Calculated properties

hybrid DFT (HSE06) run on extra C atom at an interstitial site near the amorphous HfO2/amorphous InGaZn4O7 interface, 4.5 Å into the amorphous InGaZn4O7 from interface 2, bonded to 3 O at charge +4, bonded to 1 Ga + 2 O at charge +2 (remark: one site in one model; the glass itself may hold the carrier; not converged with the cell's size; this method missed its lab check) finished: +4/+2 trap level above the valence band edge of amorphous InGaZn4O7 = 2.29 eV, (+4/+2) charge transition level below the CBM of amorphous InGaZn4O7 = 0.19 eV, +4/+2 trap level above the valence band edge of amorphous HfO2 = 2.32 eV, (+4/+2) charge transition level below the CBM of amorphous HfO2 = 3.24 eV